Task: estimate the transition-state theory on PBEsol with r²SCAN+rVV10's prefactor result for a single Ir adatom on Cu(110) (remark: the same calculation in r2SCAN+rVV10 missed its lab check on barriers; the adatom is metastable, as it's lower once it enters or rearranges the surface).
Answer: rate per path of hopping in the easiest direction (25 °C) 1800 s⁻¹, rate per path of hopping in the easiest direction (100 °C) 120000 s⁻¹, rate per path of hopping in the easiest direction (250 °C) 1.4e+07 s⁻¹ and rate per path of hopping in the easiest direction (400 °C) 2e+08 s⁻¹